Calculated properties

An O atom (bonded to 3 Hf at 2.00 to 2.18 Å; 4.3 Å into the monoclinic HfO2(010) from the electrode's outer plane) in a stack of monoclinic HfO2(010) between TiN(001) electrodes with 3.7 more O per nm² was studied in DFT-r2SCAN (remark: one small model of the interface), where its Bader charge of O (ground state) equals -1.32 e and its gain of electrons on the atom with a core hole (in the bands within about 1 eV of the Fermi level) equals 0.00.

Within r²SCAN+SOC, Al2 Ba1 Ge2 [I4/mmm, no. 139] (r2SCAN structure) is found to have a ballistic conductance per area (across the (001) plane) of 0.123 ×10¹⁵ S/m², a ballistic conductance per area (across the (100) plane) of 0.134 ×10¹⁵ S/m², a ballistic conductance per area (across the (110) plane) of 0.129 ×10¹⁵ S/m², a ballistic conductance per area (across the (101) plane) of 0.134 ×10¹⁵ S/m² and a ballistic conductance per area (across the (111) plane) of 0.130 ×10¹⁵ S/m².

An O atom (bonded to 3 In and 1 Zn; to 3 In without the defect; 3.30 Å from the defect) at interstitial H (charge -1; as a hydroxyl; nearest metals Ga at 2.3 Å, In at 2.4 Å, In at 2.6 Å, Zn at 2.7 Å and In at 2.7 Å) in amorphous In-Ga-Zn oxide (In:Ga:Zn = 4:1:1) was studied in DFT-r2SCAN (remark: such values missed their lab check; a learned potential made the glass; metals trap two of the electrons, and in HSE06 such forms are almost never as stable as charge +1), where its quadrupole coupling C_Q of ¹⁷O equals -2.88 MHz and its field-gradient asymmetry η equals 0.67.

gaseous MoCp2(OH)2 (name: bis(cyclopentadienyl)dihydroxomolybdenum) was studied in ωB97M-V//ωB97X-D3(BJ), where its change in the cation's energy on relaxing from the neutral's geometry equals -0.36 eV.

Al at the W position (Al_W) in 2H-WSe₂ was studied in DFT-HSE06 (remark: not checked against measurements), where its highest stable charge equals 0.00 e and its lowest stable charge equals -2 e.

Within HSE06-D3(BJ)//r²SCAN+rVV10, an inhibitor layer of (dimethylamino)trimethylsilane (bound by SiMe3(NMe2) → SiC3H9* + C2H6N*, opening a bond of the surface) on Si₃N₄ (amorphous, 4.3 F and 4.3 NH per nm² of surface) (1.16 nm² cell) (remark: r2SCAN+rVV10 missed its lab check on layers' densities and losses; another form might fill its gaps; one patch of a glass that a learned potential made; the slab has a lower form; this layer may not form) is found to have a reaction energy per added molecule (from 0 to 0.9 per nm²) of -0.87 eV and a reaction energy per added molecule (from 0.9 to 1.7 per nm²) of 1.36 eV.

Within DFT-r2SCAN, O vacancy near the amorphous ZrO₂/amorphous Al₂O₃ interface (5.2 Å into the amorphous Al2O3 from interface 1, total charge +1, reaction: H in the O vacancy → the vacancy + H on a nearby anion) (remark: one path at one site in one model; not checked against measurements) is found to have a forward barrier of 1.49 eV, a reverse barrier of 0.87 eV and a reaction energy (final less initial state) of 0.63 eV.

The reaction OH* + BuPO3H2 → O2P(OH)Bu* + H2O (BuPO3H2 = butylphosphonic acid) on amorphous Ta₂O₅ film surface with an areal OH density of 4.7/nm² (1.27 nm² cell) was studied in ωB97M-V//r²SCAN+rVV10 (remark: r2SCAN+rVV10 missed its lab check on barriers; a higher saddle may lie on the way; a lower path may exist; one patch of a glass that a learned potential made; the slab has a lower form), where its activation barrier (from the adsorbed state) equals 0.10 eV and its transition-state energy (relative to the separated reactants) equals -2.16 eV.

Within DFT-HSE06, interstitial O in amorphous In-Ga-Zn oxide (In:Ga:Zn = 1:3:6) (at a site where it rests at charge 0 as a peroxide ion, with O bonded to Ga at 1.95 Å, Zn at 2.00 Å, Zn at 2.23 Å, and O bonded to In at 2.31 Å, In at 2.36 Å) (remark: a learned potential made the glass; not checked against measurements, and a related check on crystals missed; a single hole may be bound too weakly; one site in one model; includes a lasting rearrangement of the glass) is found to have a transition level below conduction band (-1/-2) of 1.61 eV and a transition level above valence band (-1/-2) of 0.97 eV.

The reaction Si2H6 → SiH2(SiH3)* + H* on amorphous Al₂O₃ film surface with an areal OH density of 7.2/nm² (1.11 nm² cell) was studied in r²SCAN+rVV10 (remark: this method missed its lab check on barriers; a lower path may exist; includes a surface proton's move; one patch of a glass that a learned potential made; the saddle may be that of another motion; the slab has a lower form), where its activation barrier (from the adsorbed state) equals 1.43 eV.

Within a collision-limit estimate on r²SCAN-D4//PBE0-D3(BJ), the gas-phase reaction B(tBu)Cl2 → BCl2 + tBu (remark: not checked against measurements) is found to have a log10 of an upper bound on the high-pressure rate constant in s⁻¹ (200 °C) of -19.7, a log10 of an upper bound on the high-pressure rate constant in s⁻¹ (300 °C) of -12.8 and a log10 of an upper bound on the high-pressure rate constant in s⁻¹ (400 °C) of -8.0.

Within ωB97X-D3(BJ), gaseous B(CF3)⁺ (doublet, cation of: (trifluoromethyl)boron) is found to have a B-C distance of 1.727 Å.

Within PBE0-D3(BJ)//ωB97X-D3(BJ), the gas-phase ion-pair formation e⁻ + RuOF3 → RuF3⁺ + O⁻ + e⁻ (remark: not checked against measurements; a ground state's spin is unsure) is found to have a thermochemical threshold energy at 0 K of 13.06 eV.

Within DFT-PBEsol, the band of the rock of CH3 bonded to Si (the 3rd highest in wavenumber of 3 such; 2 modes per cell) at the reacting site after the step N-H* + SiMe3(NMe2) → N-SiMe3* + HNMe2 on Si(100)-(2×1) with coadsorbed NH₂ and H (one pair per dimer, all NH₂ along one edge of the dimer row) (1.2 nm² cell) (remark: the product may have lower forms) is found to have a harmonic wavenumber (intensity-weighted mean) of 645 cm-1.

Within DFT-r2SCAN, a Zn atom (bonded to 5 O; to 4 O without the defect; 2.99 Å from the defect) at an O vacancy holding one H (charge -1; as H on metal; the missing O was bonded to 2 In, 1 Ga and 1 Zn; nearest metals In at 2.1 Å, Zn at 2.1 Å, Ga at 2.1 Å, In at 2.2 Å and Zn at 3.3 Å) in amorphous phase of In-Ga-Zn-O with 2:1:3 cation stoichiometry (remark: such values missed their lab check; a learned potential made the glass; metals trap two of the electrons, and in HSE06 such forms are almost never as stable as charge +1; includes a lasting rearrangement of the glass) is found to have a quadrupole coupling C_Q of ⁶⁷Zn of -22.6 MHz and a field-gradient asymmetry η of 0.76.

the gas-phase dissociation RuCpEt⁺ → RuCp + C2H5⁺ was studied in ωB97M-V//ωB97X-D3(BJ) (remark: not checked against measurements), where its dissociation energy at 0 K equals 4.52 eV.

the transition state in the aqueous oxidation of the Si-Si bond of SiH-Si at a corner of a ten-atom cage cut from silicon and capped with H, as on a (111) face (a cluster model of silicon) by peracetic acid (3 further explicit waters, etchant at 1 mol/L, one-step oxidation; at this point: 2 Si-O bonds form, Si-Si breaks, O-O breaks and H transfer) was studied in B3LYP-D4/C-PCM, where its Si-Si distance (bond to the leaving group) equals 2.457 Å, its magnitude of the imaginary frequency equals 508 cm-1, its Si-O distance (forming bond) equals 2.549 Å and its angle between the forming bond and the bond to the leaving group equals 43 degrees.

Within HSE06 on r²SCAN geometries, an In atom (bonded to 5 O at 2.07 to 2.24 Å) in low-density amorphous structure of InGaZnO₄ at 5.53 grams per cubic centimetre (defect-free, quenched sample 7) (remark: such values missed their lab check, which had only other elements; a learned potential made the glass) is found to have a quadrupole coupling C_Q of ¹¹⁵In of 307 MHz.

N at the Si position (N_Si) in α-MoSi₂ [I4/mmm, no. 139] was studied in DFT-PBEsol (remark: not checked against measurements), where its relaxation volume equals -2.7 Å³, its slope of the formation energy with tensile biaxial strain in the (001) plane equals 241 meV/% and its slope of the formation energy with tensile strain under uniaxial stress along [100] equals 89 meV/%.

Oxygen vacancies in monoclinic HfO₂ (threefold O site, charge +2, no free-carrier scattering, 1e20 defects/cm³, averaged over directions) was studied in r²SCAN + T-matrix and Boltzmann transport (remark: this method missed its lab check on dopants that give free carriers; the defect's scattering is probably a little low; the host's anharmonic force constants fit less well than usual; a lower structure may have been missed; this charge state may not be the stable one), where its lattice thermal conductivity at 200 K equals 15.8 W/(m K), its lattice thermal conductivity at 400 K equals 8.25 W/(m K) and its lattice thermal conductivity at 600 K equals 5.78 W/(m K).

Within transition-state theory on optB88-vdW//r²SCAN+rVV10, the reaction Hf(NMe2)4 → C8H23HfN4* + H* (by C-H scission, on the surface's metal atoms; Hf(NMe2)4 = tetrakis(dimethylamido)hafnium) on Mo(110)-(2×1)-O (0.5 ML, threefold hollow sites) (1.12 nm² cell, gas at 10 Pa) (remark: r2SCAN+rVV10 missed its lab check on sticking probabilities; a lower path may exist; crowded by its periodic images; other bonds change too; with estimated vibrations) is found to have a log10 of the reverse rate constant in s⁻¹ (250 °C) of 8.0 and a log10 of the reaction probability per collision (250 °C) of 0.0.

the gas-phase reaction Ga(iPr-amd) + H2O → Ga(OH) + HiPr-amd (iPr-amd: N,N'-diisopropylacetamidinato) was studied in transition-state theory on ωB97M-V//PBE0-D3(BJ) (remark: not checked against measurements; the saddle lies below the separated products; the reactants first form a complex; the barrier from the reactants' complex may be much higher), where its log10 of the rate per molecule in s⁻¹ under 100 Pa of the co-reactant (200 °C) equals 2.8, its log10 of the rate per molecule in s⁻¹ under 100 Pa of the co-reactant (300 °C) equals 2.6 and its log10 of the rate per molecule in s⁻¹ under 100 Pa of the co-reactant (400 °C) equals 2.4.

Within DD-PBE0 + transition-state theory with r²SCAN prefactors, V_O in amorphous In-Ga-Zn-O (In:Ga:Zn = 1:1:2 at. ratio) (162-atom sample no. 3) (remark: a learned potential made the glass; not checked against measurements) is found to have a log10 of the defect's diffusivity in cm²/s (at 100 °C, Fermi level at the conduction band minimum, with trapping at charge 0) of -25.4, a log10 of the defect's diffusivity in cm²/s (at 200 °C, Fermi level at the conduction band minimum, with trapping at charge 0) of -19.9, a log10 of the defect's diffusivity in cm²/s (at 300 °C, Fermi level at the conduction band minimum, with trapping at charge 0) of -16.3 and a log10 of the defect's diffusivity in cm²/s (at 400 °C, Fermi level at the conduction band minimum, with trapping at charge 0) of -13.8.

An In atom (bonded to 5 O; to 6 O without the defect; 2.80 Å from the defect) at an O vacancy holding one H (charge -1; as H on metal; the missing O was bonded to 1 In, 2 Ga and 1 Zn; nearest metals Zn at 1.5 Å, Ga at 1.8 Å, Ga at 2.1 Å, Zn at 2.6 Å and In at 3.6 Å) in amorphous In-Ga-Zn oxide (In:Ga:Zn = 2:3:1) was studied in DFT-r2SCAN (remark: not checked against measurements; a learned potential made the glass; metals trap two of the electrons, and in HSE06 such forms are almost never as stable as charge +1; without the cell's charged background, about 0.2 eV higher per unit of positive charge; with the core hole its sign may differ), where its initial-state In 1s binding-energy shift (relative to its element's mean in the defect-free film) equals 0.01 eV and its initial-state In 1s binding-energy shift (relative to the same atom without the defect) equals 0.05 eV.